Simulation summary

crystal, space group, theory, mass per unit volume [g/cm^3], energy above the convex hull of competing phases [meV per atom], cohesive energy per atom [eV atom⁻¹]
orthorhombic RbBa2Nb3O10, Amm2, DFT-r2SCAN, 5.70, 33, 6.29